{"compound": "Eu3Ir4Ge4 (europium iridium germanide)", "space_group": "I-43m", "method": "DFT (r2SCAN)", "remark": "metallic, and in good metals electrons carry most of the heat", "bulk modulus divided by modulus of rigidity": 2.56, "longitudinal sound velocity [km s⁻¹]": 4.22, "shear wave velocity [km s⁻¹]": 2.14, "average sound velocity [km s⁻¹]": 2.40, "T_Debye [K]": 262, "lower limit of lattice thermal conductivity [W/m·K]": 0.63}
{"compound": "K2RaAm2O7 (potassium radium americium oxide)", "space_group": "I4/mmm", "method": "DFT (r2SCAN)", "separation of the two highest valence bands in the VBM spin channel [eV]": 0.00}